With HSE06 hybrid DFT, we obtain for an oxygen–indium divacancy (v_O–v_In) in IGZO (InGaZnO₄) (space group P2/m, No. 10) (cation-ordered, In site with 6 O neighbours (mean 2.19 Å) and O site with 3 In + 1 Zn neighbours (mean 2.12 Å), moment 2 μB in charge state +1 and 1 μB in charge state 0) (remark: one charge is never the lowest (negative U); from an extrapolated curve; such values missed their lab check) an energy released on relaxing charge state +1 from the equilibrium geometry of charge state 0 to its own of 1.04 eV and an electron–phonon coupling strength (Huang–Rhys factor) in charge state +1, from the geometry of charge state 0 of 36.